{"formula": "low-cristobalite SiO2(101) (single-silanol coverage: 4.9 nm⁻²)", "case": "band of the rock of CH3 bonded to Si (mixed with the antisymmetric Si-C stretch of CH3 bonded to Si; motion of the slab's own bonds; the 3rd highest in wavenumber of 3 such; 2 modes per cell) at the reacting site before the step O-SiMe3* + SiH(NMe2)3 → O-SiH(NMe2)2* + SiMe3(NMe2) (earlier: SiMe3(NMe2) binds at O-H and loses NMe2 as HNMe2), 1.6 nm² cell", "xc": "GGA-PBEsol", "remark": "not checked against measurements; less sure, as it couples to atoms that were held; rough, from few k-points", "infrared intensity (per cell, summed over both in-plane directions) [km/mol]": 6.3}